DFT results

Crystal, Space group, Method, Result
V3Mn2Al, P4/mmm, PET-OMat-S (machine-learned potential), shear modulus (Hill average) 77.54 GPa; Young's modulus (Hill average) 203.0 GPa; elastic constant C11 322.1 GPa; elastic constant C12 101.8 GPa; elastic constant C13 143.4 GPa; elastic constant C33 198.5 GPa
HfGeO4, "Cmmm, #65", r2SCAN, shear modulus (Hill average) 125.7 GPa; Young's modulus (Hill average) 321.5 GPa; Poisson's ratio (Hill average) 0.278; longitudinal speed of sound in a polycrystal 7.153 km/s; transverse speed of sound in a polycrystal 3.964 km/s
Ca4N2HCl, R-3m, PET-OMAD-S (machine-learned potential), shear modulus (Hill average) 43.16 GPa; Young's modulus (Hill average) 104.0 GPa; elastic constant C11 135.5 GPa; elastic constant C12 34.87 GPa; elastic constant C13 24.79 GPa; elastic constant C33 96.93 GPa
CdSrPBr, "R3m, #160", PET-OMat-S (machine-learned potential), shear modulus (Hill average) 18.87 GPa; Young's modulus (Hill average) 43.09 GPa; elastic constant C11 68.84 GPa; elastic constant C12 15.09 GPa; elastic constant C13 2.24 GPa; elastic constant C33 26.86 GPa
pyrochlore Lu2Os2O7, -, MACE-MPA-0 (machine-learned potential), shear modulus (Hill average) 81.47 GPa; Young's modulus (Hill average) 212.4 GPa; elastic constant C11 314.1 GPa; elastic constant C12 113.3 GPa; elastic constant C44 70.83 GPa; Poisson's ratio (Hill average) 0.304
TaWMo2Si2Ge6, "Imm2, #44", MACE-MPA-0 (machine-learned potential), shear modulus (Hill average) 125.9 GPa; Young's modulus (Hill average) 302.4 GPa; Poisson's ratio (Hill average) 0.201; longitudinal speed of sound in a polycrystal 5.934 km/s; transverse speed of sound in a polycrystal 3.631 km/s; elastic Debye temperature 481.9 K
SrNdPd2As2, Imm2, MACE-MPA-0 (machine-learned potential), shear modulus (Hill average) 31.49 GPa; Young's modulus (Hill average) 82.99 GPa; Poisson's ratio (Hill average) 0.318; longitudinal speed of sound in a polycrystal 4.023 km/s; transverse speed of sound in a polycrystal 2.080 km/s; elastic Debye temperature 245.2 K
titanium lead oxide Ti3PbO, "Pm-3m, #221", SevenNet-0 (machine-learned potential), shear modulus (Hill average) 47.21 GPa; Young's modulus (Hill average) 130.6 GPa; elastic constant C11 230.0 GPa; elastic constant C12 164.4 GPa; elastic constant C44 60.25 GPa; Poisson's ratio (Hill average) 0.383